Simulation summary

According to PBEsol+SOC, ZrPd [P4/nmm] (remark: doubtful) has an average electron speed at the Fermi level of 3.046 10⁵ m/s.
At the r2SCAN+D3(BJ) level, 1T-silicon ditelluride (+1% [11-20] uniaxial strain) shows an average electron speed at the Fermi level of 5.084 10⁵ m/s, a strain energy of 0.362 meV/atom and an axial stress under uniaxial loading (tensile positive) of 0.415 GPa.